formula; symmetry; case; theory; remark; result
Cd3S2Te; No. 43; nitrogen substituting for tellurium (NTe); r²SCAN+rVV10 with HSE06 band edges; further charges may be stable; "N_unpaired (q = 0) 1; N_unpaired (q = -1) 0.00"
Cd2Mg2Se3Te; No. 5; lithium substituting for cadmium (LiCd); r²SCAN+rVV10 with HSE06 band edges; further charges may be stable; "N_unpaired (q = 0) 1; N_unpaired (q = -1) 0.00"
HgMg2S3; No. 43; lanthanum substituting for mercury (LaHg); r²SCAN with HSE06 band edges; -; "N_unpaired (q = +1) 0.00; N_unpaired (q = 0) 1; N_unpaired (q = -1) 0.00"
BeS; R3m; Be vacancy, site 3a at 0 0 0.68; r²SCAN with HSE06 band edges; further charges may be stable; "N_unpaired (q = -1) 1; N_unpaired (q = -2) 0.00"
Ba3Nb2O9Zn; No. 164; nitrogen substituting for oxygen (NO), lattice site 6i, frac. coords [0.17, 0.83, 0.68]; r²SCAN with HSE06 band edges; further charges may be stable; "N_unpaired (q = +3) 0.00; N_unpaired (q = +2) 1; N_unpaired (q = -1) 0.00"
Ag2MgS4Si; No. 82; sulfur vacancy (VS); r²SCAN with HSE06 band edges; -; "N_unpaired (q = +2) 0.00; N_unpaired (q = 0) 0.00; N_unpaired (q = -1) 1"
CsFO7P2Si; No. 4; fluorine vacancy (VF); r²SCAN with HSE06 band edges; -; "N_unpaired (q = +1) 0.00; N_unpaired (q = 0) 1; N_unpaired (q = -1) 0.00"
Cu2MgSnTe4; I-4; Mg on Sn's site; r²SCAN+rVV10 with HSE06 band edges; further charges may be stable; "N_unpaired (q = -1) 1; N_unpaired (q = -2) 0.00"
huntite-type Al3B4HoO12; -; fluorine substituting for oxygen (FO), on the 9e position, fractional coordinates 0.85, 0, 0.5; r²SCAN with HSE06 band edges; -; "N_unpaired (q = +1) 0.00; N_unpaired (q = 0) 1; N_unpaired (q = -1) 0.00"
CdHgO2; No. 166; cadmium interstitial (Cd_i); r²SCAN with HSE06 band edges; further charges may be stable; "N_unpaired (q = +2) 0.00; N_unpaired (q = +1) 1"
InS; R3m; P on S's site, site 3a at 0 0 0.29; r²SCAN+rVV10 with HSE06 band edges; -; "N_unpaired (q = 0) 1; N_unpaired (q = -1) 0.00"
BaO6Sb2; No. 162; barium interstitial (Ba_i); r²SCAN with HSE06 band edges; further charges may be stable; "N_unpaired (q = +2) 0.00; N_unpaired (q = +1) 1"